Calculated properties

Q: What does hybrid DFT (HSE06) give for a defect pair of a Ti substitutional on Hf and a Mg substitutional on Hf in HfO₂ (space group Pca2₁, orthorhombic) (remark: the host may rearrange around Mg_Hf–Ti_Hf(+1); a lower state of Mg_Hf–Ti_Hf(+1) may be missing; the host may rearrange around Mg_Hf–Ti_Hf(0))?
A: The trap level E_t − E_v (+/0) is 0.71 eV and the trap depth E_c − E_t (+/0) is 5.38 eV.

Q: What does hybrid DFT (HSE06) give for Al on the Cu site in Al₂Cu₂TeS₃ (space group C2, monoclinic) (remark: further charges may be stable)?
A: The trap level E_t − E_v (2+/0) is 1.32 eV and the trap depth E_c − E_t (2+/0) is 1.06 eV.